{"formula": "Pnma Co2Si(001) on Fd-3m LaRu2(111)", "xc": "r2SCAN+rVV10", "ideal work of separation (W_sep) [J/m²]": 2.99, "shortest film–substrate distance [Å]": 2.41, "contact potential V_c [eV]": 1.94}
{"formula": "P63mc CdS(11-20) on P2/c GdTaO4(11-1)", "xc": "r2SCAN+rVV10", "ideal work of separation (W_sep) [J/m²]": 0.57, "shortest film–substrate distance [Å]": 2.30, "dipole-induced potential shift at the interface [eV]": 0.36}
{"formula": "YbPd(110) [Pm-3m]/La2O2Se(01-11) [P-3m1] stack", "xc": "r2SCAN+rVV10", "remark": "this method failed a lab check: work of separation", "ideal work of separation (W_sep) [J/m²]": 1.08}
{"formula": "TiC(100) [Fm-3m]/LiRhO2(0001) [R-3m] stack", "xc": "r2SCAN+rVV10", "remark": "this method failed a lab check: work of separation", "ideal work of separation (W_sep) [J/m²]": 0.81}
{"formula": "Ca4P2O(001) [I4/mmm]/MgB4(101) [Pnma] stack", "xc": "r2SCAN+rVV10", "ideal work of separation (W_sep) [J/m²]": 2.01, "shortest film–substrate distance [Å]": 2.08, "dipole-induced potential shift at the interface [eV]": -0.80}
{"formula": "Re(0001) on BN(0001) (layered boron nitride structure)", "xc": "r2SCAN+rVV10", "remark": "this method failed its lab check", "separation work [J/m²]": 0.58, "work of adhesion (limited to the metal's work of cohesion) [J/m²]": 0.58, "angle of contact [°]": 145}
{"formula": "InSe(0001) [P63/mmc]/AlAs(111)A [F-43m] stack", "xc": "r2SCAN+rVV10", "ideal work of separation (W_sep) [J/m²]": 0.42, "shortest film–substrate distance [Å]": 2.78, "dipole-induced potential shift at the interface [eV]": -0.44}
{"formula": "ZnO(0001)A [P63mc]/WS2(0001) [P63/mmc] stack", "xc": "r2SCAN+rVV10", "ideal work of separation (W_sep) [J/m²]": 0.59, "shortest film–substrate distance [Å]": 2.59, "dipole-induced potential shift at the interface [eV]": 0.52}
{"formula": "FePt(100) [P4/mmm]/W2B(101) [I4/mcm] stack", "xc": "r2SCAN+rVV10", "ideal work of separation (W_sep) [J/m²]": 5.74, "shortest film–substrate distance [Å]": 2.14, "contact potential V_c [eV]": 0.29}
{"formula": "LiOH(001) [P4/nmm]/RuGe(100) [P213] stack", "xc": "r2SCAN+rVV10", "ideal work of separation (W_sep) [J/m²]": 0.53, "shortest film–substrate distance [Å]": 2.26, "dipole-induced potential shift at the interface [eV]": -2.55}
{"formula": "SrCaSn(001) [Pnma]/AgCoO2(0001) [P63/mmc] stack", "xc": "r2SCAN+rVV10", "ideal work of separation (W_sep) [J/m²]": 2.79, "shortest film–substrate distance [Å]": 2.34, "dipole-induced potential shift at the interface [eV]": -1.95}
{"formula": "LiGa(100) [Fd-3m]/PbBr2(100) [Pnma] stack", "xc": "r2SCAN+rVV10", "remark": "this method failed a lab check: work of separation", "ideal work of separation (W_sep) [J/m²]": 0.71}
{"formula": "Cr(110)/TaC(110) (rock salt structure) interface", "xc": "r2SCAN+rVV10", "separation work [J/m²]": 4.60, "work of adhesion (limited to the metal's work of cohesion) [J/m²]": 4.60, "angle of contact [°]": 62, "equilibrium interface separation d_eq [Å]": 1.80}
{"formula": "CuAlO2(11-20) [P63/mmc]/NaNO3(10-11) [R-3c] stack", "xc": "r2SCAN+rVV10", "ideal work of separation (W_sep) [J/m²]": 0.66, "shortest film–substrate distance [Å]": 2.08, "dipole-induced potential shift at the interface [eV]": 1.28}
{"formula": "NbB(001) [Cmcm]/CuAl(11-2) [C2/m] stack", "xc": "r2SCAN+rVV10", "ideal work of separation (W_sep) [J/m²]": 3.74, "shortest film–substrate distance [Å]": 2.16, "contact potential V_c [eV]": -0.95}
{"formula": "R-3m YOF(0001) on P4/nmm SmSF(001)", "xc": "r2SCAN+rVV10", "ideal work of separation (W_sep) [J/m²]": 0.49, "shortest film–substrate distance [Å]": 2.19, "dipole-induced potential shift at the interface [eV]": -1.41}